First-principles data

| compound | space group | method | result |
|---|---|---|---|
| YPtCuSn₂ | I4̄m2, tetragonal | r2SCAN | Y 4d orbital occupancy per atom 2.1; occupied Y 4d band centre relative to E_F -2.15 eV; Pt 5d orbital occupancy per atom 9.1; occupied Pt 5d band centre relative to E_F -3.54 eV; Cu 3d orbital occupancy per atom 9.8; occupied Cu 3d band centre relative to E_F -3.18 eV |
| La₃In₃AlGe₂ | P6̄2m, hexagonal | r2SCAN | Ge 4p orbital occupancy per atom 2.8; occupied Ge 4p band centre relative to E_F -2.46 eV |
| Ta12O29 | C2/m | r2SCAN | Ta 5d orbital occupancy per atom 2.4; occupied Ta 5d band centre relative to E_F -7.25 eV; O 2p orbital occupancy per atom 4.9; occupied O 2p band centre relative to E_F -6.31 eV |
| Ba₂Mg₄Zn₃Ga | P4̄m2, tetragonal | r2SCAN | Ba 5p orbital occupancy per atom 6.0; occupied Ba 5p band centre relative to E_F -13.75 eV; Zn 3d orbital occupancy per atom 10; occupied Zn 3d band centre relative to E_F -7.28 eV; Ga 4s orbital occupancy per atom 1.7; occupied Ga 4s band centre relative to E_F -5.82 eV |
| Sr₃Ni₄Cu₂P₆ | Immm, orthorhombic | r2SCAN | Ni 3d orbital occupancy per atom 8.9; occupied Ni 3d band centre relative to E_F -2.28 eV; Cu 3d orbital occupancy per atom 9.7; occupied Cu 3d band centre relative to E_F -3.76 eV; P 3p orbital occupancy per atom 4.1; occupied P 3p band centre relative to E_F -4.03 eV |
| MgPd3Sn3 | R-3 | r2SCAN | Pd 4d orbital occupancy per atom 9.4; occupied Pd 4d band centre relative to E_F -3.56 eV; Sn 5s orbital occupancy per atom 1.4; occupied Sn 5s band centre relative to E_F -7.76 eV; Sn 5p orbital occupancy per atom 2.7; occupied Sn 5p band centre relative to E_F -3.43 eV |
| (N₂H₆)(H₂PO₄)₂ | P2₁/c, monoclinic | r2SCAN+rVV10 | N 2p orbital occupancy per atom 3.8; N 2p-band center vs. VBM (occupied states) -6.99 eV; H 1s orbital occupancy per atom 0.4; H 1s-band center vs. VBM (occupied states) -7.02 eV; P 3p orbital occupancy per atom 1.1; P 3p-band center vs. VBM (occupied states) -4.85 eV |
| Ca₂Cu₄AlSi₃ | P4̄m2, tetragonal | r2SCAN | Cu 3d orbital occupancy per atom 9.7; occupied Cu 3d band centre relative to E_F -3.70 eV; Al 3p orbital occupancy per atom 2.5; occupied Al 3p band centre relative to E_F -3.45 eV; Si 3p orbital occupancy per atom 3.5; occupied Si 3p band centre relative to E_F -3.00 eV |
| ZrSb | P6₃/mmc, hexagonal | r2SCAN+rVV10 | Zr 4d orbital occupancy per atom 3.1; occupied Zr 4d band centre relative to E_F -2.52 eV; Sb 5s orbital occupancy per atom 1.5; occupied Sb 5s band centre relative to E_F -9.98 eV; Sb 5p orbital occupancy per atom 3.7; occupied Sb 5p band centre relative to E_F -3.27 eV |
| C₃₀H₂₈N₂O₄ | P1̄, triclinic | r2SCAN+rVV10 | N 2p orbital occupancy per atom 3.6; N 2p-band center vs. VBM (occupied states) -5.64 eV |
| Co₅Ni | Cmmm, orthorhombic | r2SCAN | Co 3d orbital occupancy per atom 7.7; occupied Co 3d band centre relative to E_F -3.02 eV; Ni 3d orbital occupancy per atom 8.8; occupied Ni 3d band centre relative to E_F -2.47 eV |
| VO(AsO₄) | Cc, monoclinic | r2SCAN | O 2p orbital occupancy per atom 4.8; O 2p-band center vs. VBM (occupied states) -2.36 eV |
| CaPd₄Zn₂In | R3̄m, rhombohedral | r2SCAN | Pd 4d orbital occupancy per atom 9.5; occupied Pd 4d band centre relative to E_F -3.10 eV; Zn 3d orbital occupancy per atom 10; occupied Zn 3d band centre relative to E_F -7.32 eV; In 5s orbital occupancy per atom 1.2; occupied In 5s band centre relative to E_F -6.52 eV |
| ilmenite-type MnSnO₃ | - | r2SCAN+U | Mn 3d orbital occupancy per atom 5.2; Mn 3d-band center vs. VBM (occupied states) -2.23 eV; Sn 5s orbital occupancy per atom 0.6; Sn 5s-band center vs. VBM (occupied states) -7.35 eV; Sn 5p orbital occupancy per atom 0.9; Sn 5p-band center vs. VBM (occupied states) -4.85 eV |
| C2H6AlF4N5 | Fdd2 | r2SCAN+rVV10 | H 1s orbital occupancy per atom 0.4; H 1s-band center vs. VBM (occupied states) -8.49 eV; F 2p orbital occupancy per atom 5.7; F 2p-band center vs. VBM (occupied states) -5.09 eV |
| ordered Ba₀.₈Sr₀.₂Br₂ | I4/m, tetragonal | r2SCAN+rVV10 | Ba 5p orbital occupancy per atom 6.0; Ba 5p-band center vs. VBM (occupied states) -11.14 eV; Br 4p orbital occupancy per atom 5.8; Br 4p-band center vs. VBM (occupied states) -1.16 eV |